ωB97M-V/SMD//B3LYP-D4 with no outer waters predicts that [VF4(OH)(H2O)]⁻ in aqueous solution (octahedral, doublet) has an intrinsic atomic orbital charge on V of 1.66 e, a mean intrinsic atomic orbital charge per F ligand of -0.60 e, an intrinsic atomic orbital charge on the water ligand of 0.12 e, an intrinsic atomic orbital charge on the hydroxide ligand of -0.39 e, an intrinsic atomic orbital charge on the most positive H of 0.429 e and a spin population on V of 0.98.